First-principles data

## monoclinic CaGe3S4 in #6, neutral missing calcium atom, 32-atom simulation cell, with respect to the elemental phases
DFT (LDA) results
remark: doubtful: it includes the strain energy of another functional's geometry
formation energy: 5.4 eV

## tetragonal Ti2MoRu in #123, neutral molybdenum antisite on the titanium site, 32-atom simulation cell, with respect to the elemental phases
PET-OMat-S (machine-learned potential) results
formation energy: 0.5 eV